r²SCAN on HSE06 geometries run on c-Si, carbon–antimony defect pair (C(i)–Sb(Si)), charge +2, spin 1/2, about Cs symmetry, nucleus: Si with 1 C at 1.82 Å, 2 Si at 2.33 Å and 1 Sb at 2.68 Å, 1.82 Å from the atom with the most spin finished: net spin on the atom (in its Voronoi cell) = 0.008 electrons
PBEsol on HSE06 geometries run on monoclinic HfO2 in P21/c, Al on Hf's site, charge +1, spin 1, about C1 symmetry, nucleus: Hf with 7 O at 2.03 to 2.25 Å, 2.25 Å from the atom with the most spin (remark: a lower, rearranged state exists) finished: net spin on the atom (in its Voronoi cell) = -0.016 electrons
DD-PBE0 on HSE06 geometries run on 4H-SiC, oxygen–nitrogen defect pair (O(C)–N(C)), 4H polytype, charge 0, spin 1/2, on the hexagonal site of C and the quasi-cubic site of C, about Cs symmetry, nucleus: Si with 2 C at 1.87 Å and 1 Si at 2.47 Å, with the most spin (remark: this charge is never the stable one) finished: net spin on the atom (in its Voronoi cell) = 0.456 electrons
HSE06 run on A-type La2O3, oxygen self-interstitial (O(i)), charge -1, spin 1/2, about C2h symmetry, nucleus: La with 7 O at 2.27 to 2.80 Å, 4.89 Å from the atom with the most spin, mean of 4 alike (remark: this charge is never the stable one) finished: net spin on the atom (in its Voronoi cell) = 0.000 electrons
r²SCAN on HSE06 geometries run on beta-Si3N4 in P63/m, interstitial Ta, charge 0, spin 1/2, about S6 symmetry, nucleus: Si with 4 N at 1.72 to 1.74 Å, 4.55 Å from the atom with the most spin, mean of 6 alike finished: net spin on the atom (in its Voronoi cell) = 0.000 electrons
r²SCAN on HSE06 geometries run on wurtzite GaN in P63mc, hexagonal, iron-on-gallium substitution (Fe(Ga)), charge 0, spin 5/2, about C3v symmetry, nucleus: Fe with 4 N at 1.96 to 1.97 Å, part of the defect and with the most spin finished: net spin on the atom (in its Voronoi cell) = 3.993 electrons
PBEsol on HSE06 geometries run on sinoite (Si2N2O), vacancy on the nitrogen sublattice (V(N)), charge +2, spin 1/2, about C1 symmetry, nucleus: Si with 1 O at 1.62 Å and 3 N at 1.71 to 1.75 Å, 2.91 Å from the atom with the most spin (remark: this charge is never the stable one) finished: net spin on the atom (in its Voronoi cell) = 0.006 electrons
DD-PBE0 on HSE06 geometries run on quartz (SiO2) in P3221, trigonal, hydrogen–gallium defect pair (H(i)–Ga(Si)), charge -1, spin 1/2, about C1 symmetry, nucleus: Si with 4 O at 1.57 to 1.63 Å, 3.23 Å from the atom with the most spin (remark: this charge is never the stable one) finished: net spin on the atom (in its Voronoi cell) = 0.005 electrons